Computed values

According to r²SCAN molecular dynamics, the recoil ejection of O from the surface of bare anatase TiO2(101) (kick 25° from the outward normal at a random open azimuth to the O atom, which has 2 O-Ti bonds to the surface and is outermost, 1.16 nm² cell at 0 K, one trajectory after a recoil of 9.531 eV) has an oxygen height increase Δh at 6.16 fs of 0.56 angstrom, an oxygen height increase Δh at 12.83 fs of 1.03 angstrom, an oxygen height increase Δh at 23.12 fs of 1.56 angstrom, an oxygen height increase Δh at 34.39 fs of 2.01 angstrom and an oxygen height increase Δh at 51.13 fs of 2.51 angstrom.